DFT results

AM05 gives Ag3AlGa2O6 [C2/m] (remark: doubtful: it includes the strain energy of another functional's geometry) an E_mix (ref. AgAlO2 and AgGaO2, both R-3m) of 4.114 meV atom⁻¹.